| Compound | Space group | Method | Total magnetic moment per atom [Bohr magnetons per atom] |
|---|---|---|---|
| antiperovskite PdNi3N | - | r²SCAN | 0.38 |
| hexagonal Co3YGeB | P6/mmm, hexagonal | r²SCAN | 0.00 |
| triclinic RhCoCa2O6 | P-1, triclinic | r2SCAN+U | 0.00 |
| orthorhombic NiSBr | Pmmn, orthorhombic | r2SCAN+rVV10 | 0.00 |
| monoclinic MoWCa2O6 | P21/c, monoclinic | r2SCAN+U | 0.00 |
| monoclinic Pt2MnTe6 | C2/m, monoclinic | r2SCAN+rVV10 | 0.36 |
| MnAg4Au5 | P4/mmm | r²SCAN | 0.00 |
| rhombohedral Co3MnSi4 | R3, rhombohedral | r²SCAN | 0.25 |
| monoclinic Cu3Rb2F8 | C2/m, monoclinic | r²SCAN | 0.00 |
| triclinic IrZnSr2O6 | P-1, triclinic | r²SCAN | 0.00 |
| monoclinic EuFr2P2O7 | C2/c, monoclinic | r²SCAN | 0.58 |
| tetragonal InPdTiZr | P4mm, tetragonal | r²SCAN | 0.19 |
| orthorhombic Pt4Pd | Immm, orthorhombic | r²SCAN | 0.27 |
| trigonal PuNaRbBr6 | P-31c, trigonal | r2SCAN+rVV10 | 0.44 |
| Lu5Rh3 | P63/mcm | r²SCAN | 0.07 |
| Mo2MnFe3 | P63/mmc | r²SCAN | 0.57 |
| trigonal CuNiSr6 | P-31c, trigonal | r²SCAN | 0.00 |
| rhombohedral RhCdBi2O6 | R3, rhombohedral | r²SCAN | 0.10 |
| orthorhombic PdRh2Mg3YGd2 | Amm2, orthorhombic | r²SCAN | 0.00 |
| tetragonal Bi5Gd9O5 | P4/n, tetragonal | r²SCAN | 0.00 |
| orthorhombic In3Zr2Sc3 | Immm, orthorhombic | r²SCAN | 0.00 |
| tetragonal PtCrV2N | P4/mmm, tetragonal | r²SCAN | 0.00 |
| triclinic C26H26Cl4P2W | P-1, triclinic | r2SCAN+rVV10 | 0.03 |
| monoclinic CrF3 (chromium(III) fluoride) | C2/m, monoclinic | r2SCAN+U+rVV10 | 0.75 |